Within hybrid DFT (HSE06), Sr3Sc2(SeO3)6 in R-3c is found to have a computed least direct gap of 5.50 eV and a computed band gap with spin-orbit coupling of 5.50 eV. Within DFT (r2SCAN), SrMnN₂ in P2₁/c, monoclinic is found to have a mean electron mass of 1.40 electron masses. Cu₂ZnInSe₄ in I4̄2m, tetragonal was studied in DFT (r2SCAN), where its colour CIELAB (L*) equals 50, its colour CIELAB (a*) equals -7, its colour CIELAB (b*) equals -7 and its colour CIELAB (C*) equals 10. Within r²SCAN+U, Ca₂PuO₅ in C2/c, monoclinic is found to have a sizes of spin moments (with spin-orbit coupling, Pu) of 1.82 μB.